Calculated properties

DFT-HSE06 predicts that tetragonal PbHg3S4 (I-42m, no. 121) has a calculated bandgap of 1.63 eV.

AM05 gives trigonal CdHgZn2Te4 (P3m1, no. 156) a calculated bandgap of 0.24 eV.

HISS predicts that In2AlGaTe4 (I-42m) has a calculated bandgap of 0.00 eV.

AM05 gives tetragonal CdAgPO4 (I-4, no. 82) a calculated bandgap of 1.37 eV.

HSE03 predicts that HfSn2GeO8 (Cmmm) has a calculated bandgap of 3.40 eV.

DFT-HSE06 gives wolframite-type GaNbO4 a calculated bandgap of 4.67 eV.

DFT-r2SCAN predicts that tetragonal InAl4N2As3 (I-4m2, no. 119) has a calculated bandgap of 0.00 eV.

DFT-HSE06 gives tetragonal KAgC2 (P4/mmm, no. 123) a calculated bandgap of 3.35 eV.

evGW@r²SCAN predicts that monoclinic In5P3AsSb (Cm, no. 8) (under biaxial strain of +0.75% in the (001) plane) has a calculated bandgap of 0.65 eV.

DFT-PBEsol gives tetragonal Zr2CoAl8 (P4/mmm, no. 123) a calculated bandgap of 0.00 eV.

HSE12s gives C (Fd-3m) (+1.2% uniaxial strain along [111]) a calculated bandgap of 5.33 eV. Experimentally, unstrained C (diamond, Fd-3m) has a band gap of 5.4 eV (298 K).

HSE12 gives monoclinic K2TeBr3Cl3 (Cm, no. 8) (at the lattice parameters of Rb2TeBr3Cl3) a calculated bandgap of 3.50 eV.

r²SCAN+D3(BJ) predicts that hexagonal GaS (P6_3/mmc, no. 194) has a calculated bandgap of 0.00 eV. When GaS (hexagonal, P63/mmc) is measured, the band gap is 2.59 eV (indirect).

r²SCAN-L predicts that Mo2Ru3 (I4/mmm) has a calculated bandgap of 0.00 eV.

DFT-HSE06 gives Y6C3Se2S (C2/m) (at 3 GPa) a calculated bandgap of 0.32 eV.

HISS gives trigonal Nb2Ru4Mo3 (P-3m1, no. 164) a calculated bandgap of 0.00 eV.